Simulation summary

Formula; Symmetry; Method; Electronic band gap at the r2SCAN level without SOC [eV]
Ag3SbCl8; C222; r2SCAN; 0.52